First-principles data

Q: What does r2SCAN+rVV10 with HSE06 band edges give for Nb incorporated on the Hf sublattice in 1T-hafnium diselenide (space group P-3m1, #164)?
A: The transition level above valence band (+1/0) is 0.50 eV, the transition level below conduction band (+1/0) is 0.66 eV, the transition level above valence band (0/-1) is 0.81 eV and the transition level below conduction band (0/-1) is 0.34 eV.

Task: estimate the HSE06 result for La incorporated on the Hg sublattice in monoclinic Ag₂HgGeS₄ (space group Pc, #7).
Answer: transition level above valence band (+1/0) 1.52 eV and transition level below conduction band (+1/0) 0.01 eV

Q: What does r2SCAN with HSE06 band edges give for an In monovacancy in tetragonal CuInSiS₄ (space group I-4, #82) (remark: further charges may be stable)?
A: The transition level above valence band (+1/-1) is 0.88 eV, the transition level below conduction band (+1/-1) is 1.84 eV, the transition level above valence band (-2/-3) is 1.55 eV and the transition level below conduction band (-2/-3) is 1.17 eV.

Q: What does r2SCAN with HSE06 band edges give for N incorporated on the O sublattice in scandium aluminate perovskite (Wyckoff position 8d at (0.19, 0.56, 0.69)) (remark: further charges may be stable)?
A: The transition level above valence band (+3/+1) is 1.17 eV, the transition level below conduction band (+3/+1) is 5.41 eV, the transition level above valence band (+1/0) is 1.44 eV, the transition level below conduction band (+1/0) is 5.13 eV, the transition level above valence band (0/-1) is 2.22 eV and the transition level below conduction band (0/-1) is 4.35 eV.